DFT results

At the r2SCAN+rVV10 level, Cr at the W position in rhombohedral tungsten disulfide (site fraction 1/16) (remark: doubtful) shows a substitution energy E$_{sub}$ of 0.89 eV.
At the GGA-PBEsol level, O at the N position in hexagonal ZrMoN$_{2}$ in P$\bar{6}$m2, No. 187 (site fraction 1/18) shows a substitution energy E$_{sub}$ of -1.14 eV.
At the GGA-PBE level, Sn substituting for Al (site 2 of 2) in defect chalcopyrite CdAl2Te4 in I-4 (1 in 10) shows a substitution energy E$_{sub}$ of 1.24 eV.
According to MACE-MPA-0+D3(BJ) (machine-learned potential), Ga substituting for Al (next to 4 As) in Al3PAs2 in I-4m2 (1 in 15) has a substitution energy E$_{sub}$ of 0.22 eV.